Simulation summary

Ba2GeSe2S2 (space group P21/m) / SevenNet-l3i5 (machine-learned potential) (remark: without LO-TO splitting) / highest zone-center phonon frequency: 350 cm-1